[r²SCAN and HSE06] melilite-type Be2Gd2GeO7: static dielectric constant = 12
[r²SCAN+SOC] K2AgBi in Cmcm, electrons (remark: The undoped crystal's own electrons and holes change the coefficient by 10 μV/K or more up to 10¹⁸ per cm³ at 900 K, and the second set's often at heavier doping and lower temperature too. Those values hang on the gap, and on giving electrons and holes the same relaxation time. r2SCAN usually makes a gap too narrow. HSE06 gives these bands a gap of 1.12 eV): highest power factor over relaxation time (with a coefficient of at least 100 microvolt per K, 300 K) = 2.4 ×10¹⁰ W/(m K² s), highest power factor over relaxation time (with a coefficient of at least 100 microvolt per K, 600 K) = 15 ×10¹⁰ W/(m K² s)
[HSE06+SOC] zinc-blende GaP in F-43m, electrons: Seebeck coefficient at 600 K (doping 1e+18 per cm³) = -615 μV/K, Seebeck coefficient at 600 K (doping 1e+19 per cm³) = -417 μV/K, Seebeck coefficient at 600 K (doping 1e+20 per cm³) = -226 μV/K, Seebeck coefficient at 600 K (doping 1e+21 per cm³) = -95 μV/K
[HSE06+SOC] monoclinic CdCu2SiSe3S in Cm, #8, free carriers (electrons): Seebeck coefficient at 300 K (doping 1e+18 per cm³) = -261 μV/K, Seebeck coefficient at 300 K (doping 1e+19 per cm³) = -98 μV/K, Seebeck coefficient at 300 K (doping 1e+20 per cm³) = -27 μV/K
[PBEsol+SOC] L12 Pt3Ti in Pm-3m, #221: electron phonon coupling lambda = 0.09, three lowest branches share of lambda = 26 %, superconducting temperature = 0.00 K, superconducting temperature anisotropic = 0.00 K, Sommerfeld coefficient with phonon enhancement = 2.4 mJ/(K² mol of formula units), states of both spins at Fermi level = 0.23 per eV per atom
[r²SCAN+rVV10] rhombohedral HoNaSe2 in R-3m, #166, at 600 K: frequency below which heat is carried in 100 nm grains (50%) = 67 cm-1, frequency below which heat is carried in 100 nm grains (90%) = 140 cm-1
[r²SCAN+SOC] cubic CaBa2SeO6 in Fm-3m, #225, free holes: Seebeck coefficient at 600 K (doping 1e+18 per cm³) = 832 μV/K, Seebeck coefficient at 600 K (doping 1e+19 per cm³) = 634 μV/K, Seebeck coefficient at 600 K (doping 1e+20 per cm³) = 435 μV/K, Seebeck coefficient at 600 K (doping 1e+21 per cm³) = 238 μV/K
[r²SCAN and r²SCAN+rVV10] orthorhombic SrI2 in Pnma, #62: electronic permittivity = 3.59, ionic permittivity = 2.89, refractive index = 1.89, birefringence = 0.032, reflectance below the gap = 0.096, electronic polarisability = 14.0 Å³ per formula unit; vs observed: SrI2 (Pbca): refractive index 2.05 (at 435 nm, Eu-doped)
[r²SCAN+rVV10] orthorhombic AlInS3 in Cmc2_1, #36, at 300 K: frequency below which heat is carried in 100 nm grains (50%) = 57 cm-1, frequency below which heat is carried in 100 nm grains (90%) = 178 cm-1
[r²SCAN+U and HSE06] trigonal CoSb2O6 in P-31m, #162: strongest infrared line = 532 cm-1, strongest infrared line's intensity = 2581 km/mol, total infrared intensity = 5700 km/mol, highest polar longitudinal frequency = 714 cm-1
[HSE06+SOC] CsCl-type RuSi: undoped Seebeck coefficient with scattering by density of states (300 K) = -2 μV/K, undoped Seebeck coefficient with scattering by density of states (600 K) = -5 μV/K, undoped Seebeck coefficient with scattering by density of states (900 K) = -10 μV/K
[r²SCAN] hexagonal Sn5Rh6B2 in P-62m, #189: phonon energy below which half of the resistivity at 77 K lies = 14 meV
[r²SCAN] monoclinic FePS in P2_1/c, #14: rms displacement along one axis at 0 K (Fe) = 0.033 Å, rms displacement along one axis at 0 K (P) = 0.042 Å, rms displacement along one axis at 0 K (S) = 0.040 Å
[r²SCAN] hexagonal ZrS2 in P6_3mc, #186: refractive indices for light polarised (across c) = 3.070, refractive indices for light polarised (along c) = 2.178; vs observed: ZrS2 (P-3m1): refractive index 3.14 (in the basal plane), refractive index 1.74 (along c)
[r²SCAN+SOC] trigonal HfP2O6F2 in P-3m1, #164, free carriers (electrons): Seebeck coefficient at 900 K (doping 1e+18 per cm³) = -684 μV/K, Seebeck coefficient at 900 K (doping 1e+19 per cm³) = -486 μV/K, Seebeck coefficient at 900 K (doping 1e+20 per cm³) = -289 μV/K, Seebeck coefficient at 900 K (doping 1e+21 per cm³) = -106 μV/K
[r²SCAN+rVV10] rock-salt SrS in Fm-3m: mean on site force constant (Sr) = 87 N/m, mean on site force constant (S) = 82 N/m